- Cl (Pbca): r2SCAN+D3(BJ) calculated band gap 2.42 eV
- ZnHgSSe (P3m1): DFT (PBEsol) calculated band gap 0.21 eV
- CoPdSi4 (R-3m, #166), cell parameters taken from RuPdSi4: r2SCAN meta-GGA calculated band gap 0.00 eV
- MnAg10 (C2/m, #12): r2SCAN meta-GGA calculated band gap 0.00 eV
- CuPTe3 (P42/mnm): HSE06 hybrid DFT calculated band gap 0.00 eV
- C5H5NO3S (P21/c, #14), under an applied pressure of 2 GPa: rVV10 calculated band gap 2.67 eV
- Ge3Si2C (P3m1, #156), ε_[0001] = -1.5%, uniaxial: DFT (PBEsol) calculated band gap 0.00 eV
- chalcopyrite ZnSnAs2, +1.5% equibiaxial strain in (001), other strain components zero: HSE06 hybrid DFT calculated band gap 0.50 eV; vs experiment: unstrained ZnSnAs2 (I-42d): band gap = 0.7 eV
- CSe2 (P42/mnm, #136): DFT-LDA calculated band gap 2.28 eV
- FeIr2Al4 (I4/mmm, #139): HSE06 hybrid DFT calculated band gap 0.00 eV
- Ti2NbN3 (Immm, #71), ε_biax = -3% in the (010) plane: WC calculated band gap 0.00 eV
- NaAg3HfTe4 (P-43m, #215): DFT-LDA calculated band gap 1.37 eV
- 1T-TaS2, -2.25% [11-20] uniaxial strain, lateral dimensions fixed: DFT-LDA calculated band gap 0.00 eV
- Ni5Cu (P-6m2): optB88-vdW calculated band gap 0.00 eV
- chalcopyrite CdGeAs2 (I-42d, #122): HSE06 hybrid DFT calculated band gap 0.48 eV; vs experiment: band gap = 0.53 eV (0 K)
- Pb4MgSe2Te3 (I4mm, #107): HISS calculated band gap 1.02 eV